Task: estimate the r²SCAN+rVV10 result for the band of the rock of CH3 bonded to Si (the highest in wavenumber of 3 such; 3 modes per cell) at the reacting site before the step Cl* + SiMe3* → SiMe3Cl (earlier: SiMe3Cl dissociates at its bond to Cl) on bare iridium (111) substrate (lateral cell size 1.0 nm²) (remark: such values missed their lab check in r2SCAN+rVV10).
Answer: harmonic vibrational frequency (intensity-weighted average) 818 1/cm and harmonic frequency with H replaced by D 675 1/cm

Task: estimate the HSE result for a Si dangling bond (backed by three C) with N in place of the Si near the interface of nitrided SiO2 on the polar faces of 4H-SiC (0.7 Å into the 4H-SiC from interface 1 (4H-SiC Si face (0001), SiO2 nitrided)) (remark: one site in one model; this method missed its lab check).
Answer: isotropic 14N hyperfine parameter at the most spin-polarized atom in charge state +1 46.5 MHz

Task: estimate the HSE06 ΔSCF on r²SCAN+rVV10 geometries result for a surface O atom (bonded to 3 Al, and to Ti of the adsorbate; 0.5 Å below the adsorbate-free surface's top heavy atom) beside intact adsorbed TiCl4 on bare non-crystalline Al2O3 (adsorption density 0.90 nm⁻²) (remark: its lab check passed, but had no case like this; one small patch, and a learned potential made the glass; at best metastable, as a reacted form is lower).
Answer: O 1s binding energy (referenced to the vacuum level of the adsorbate-free surface, calibrated to one measured line) 536.99 eV and O 1s binding energy shift relative to the substrate peak 0.16 eV

Task: estimate the binary-encounter-Bethe (BEB) theory on G0W0 levels//ωB97X-D3(BJ) result for gaseous YCl2(OEt) (name: dichloro(ethoxo)yttrium) (remark: not checked against measurements).
Answer: total electron impact ionisation cross-section at 12 eV 0.445 Å², total electron impact ionisation cross-section at 15 eV 3.02 Å², total electron impact ionisation cross-section at 20 eV 7.42 Å², total electron impact ionisation cross-section at 30 eV 13.3 Å², total electron impact ionisation cross-section at 50 eV 18.0 Å² and total electron impact ionisation cross-section at 70 eV 18.9 Å²

Task: estimate the HSE06 ΔSCF result for a Si atom (bonded to 3 Si at 2.33 to 2.36 Å; 2.2 Å from the defect's centre; 2.9 Å into the Si from the interface) at a Si vacancy (charge -1; spin moment 1 μB; 2.9 Å into the Si from the interface) in a stack of SiO2-on-silicon system with (110) substrate orientation (remark: atoms' shifts narrowly missed their lab check; one small model of the interface; the mean of any spin-split line; includes a move of the unpaired electrons, which photoemission may not show; the frozen core made Si's shifts 12% too large in test molecules).
Answer: Si 2p core-level shift relative to the same atom in the defect-free structure -1.08 eV

Task: estimate the DD-r²SCAN result for a Ta substitutional on Hf adjacent to H in an interstitial position in baddeleyite-type HfO2 (μ_tot(q = +2) = 0 μB, μ_tot(q = +1) = 1 μB, q = +1 in a metastable atomic configuration) (remark: one charge is never the lowest (negative U); the pair isn't bound at some charges; the host also self-traps holes; such values missed their lab check).
Answer: vertical transition energy for radiative hole capture, initial charge state +1 3.81 eV and vertical photoionization energy for hole emission from charge state +2 5.68 eV

Task: estimate the r²SCAN result for a Zn atom (bonded to 5 O; to 4 O without the defect; 2.91 Å from the defect) at an O vacancy (charge +2; the missing O was bonded to 4 Zn; nearest metals Zn at 1.7 Å, Zn at 2.4 Å, Zn at 2.7 Å, Zn at 2.9 Å and In at 3.1 Å) in indium zinc oxide (amorphous, 1 In per 5 Zn) (remark: such values missed their lab check; a learned potential made the glass; includes a lasting rearrangement of the glass).
Answer: ⁶⁷Zn NQCC (C_Q) 14.3 MHz and electric-field-gradient (EFG) asymmetry η 0.50

Q: What does r²SCAN+rVV10 give for a surface Ga atom (bonded to 3 As, and to Cl of the adsorbate; 0.2 Å below the adsorbate-free surface's top heavy atom) beside reacted SiHCl3 (split into Cl2HSi (on As) and Cl (on Ga)) on GaAs(110) (clean surface) (adsorption density 0.74 nm⁻²) (remark: other products may be lower)?
A: The shortest Ga–As bond is 2.42 Å, the longest Ga–As bond length is 2.56 Å and the substrate–adsorbate bond distance d(Ga–Cl) is 2.18 Å.